DFT results

HSE06 hybrid DFT run on Tl2SnHg2Te4 [C2/m, no. 12] finished: calculated min. direct gap = 1.093 eV
r2SCAN meta-GGA run on HfZrTaN3 [C2/c, no. 15] finished: avg. distance from Hf to its 6 NNs = 2.234 Å, avg. distance from Zr to its 6 NNs = 2.271 Å